Calculated properties

Within HSE06, PdRb2I5 (space group P4/mmm) is found to have a calculated minimum vertical gap between the valence and conduction bands of 0.69 eV.
La2C3N6 (space group C2/m) was studied in HSE06, where its calculated minimum vertical gap between the valence and conduction bands equals 3.83 eV.
Al4InAs5 (space group P21) was studied in HSE06, where its calculated minimum vertical gap between the valence and conduction bands equals 2.26 eV.
Within r²SCAN+U, FeB2O4 (space group I-4) is found to have a calculated minimum vertical gap between the valence and conduction bands of 3.15 eV.